{"formula": "PdAg₄Sn(010) slab", "sg": "C2/m", "case": "d_slab = 6.4 Å", "xc": "hybrid DFT (HSE06)", "WF [eV]": 4.24}
{"formula": "HfZr₂(101̄0) slab", "sg": "P6/mmm", "case": "d_slab = 4.3 Å", "xc": "DFT (PBEsol)", "WF [eV]": 3.53}
{"formula": "Ru₂RhNi₂Al₅(110) slab", "sg": "P4mm", "case": "d_slab = 4.2 Å", "xc": "vdW-DF-C09", "WF [eV]": 4.73}
{"formula": "TbNiAl₂(001) slab", "sg": "Cmcm", "case": "d_slab = 3.4 Å", "xc": "DFT (PBEsol)", "WF [eV]": 3.93}